DFT results

Formula  System  Theory  Remark  Initial-state contribution to the defect-induced As 3d binding-energy shift ΔE_B of an individual atom 3.9 Å from the defect center (algebraically higher of 2 distinct shifts at that distance) [eV]  Defect-induced initial-state As 3d core-level shift for one atom 4.0 Å from the defect center [eV]  Defect-induced initial-state In 3d core-level shift for one atom 4.4 Å from the defect center [eV]  Defect-induced initial-state As 3d core-level shift for one atom 4.5 Å from the defect center [eV]  Defect-induced initial-state Al 2p core-level shift for one atom 4.6 Å from the defect center [eV]  Defect-induced initial-state O 1s core-level shift for one atom 4.7 Å from the defect center [eV]
Al2O3 on (110) In0.5Ga0.5As  As dangling bond (backed by two Ga and one In) with added F (charge 0; 0.9 Å into the In0.5Ga0.5As from the interface; nearest its centre are As at 0.9 Å, F at 0.9 Å and Ga at 2.6 Å) in a stack  PBEsol on HSE06 geometries  atoms' shifts narrowly missed their lab check; one small model of the interface; the alloy is an ordered stand-in  0.14  0.07  0.09  0.07  0.17  0.13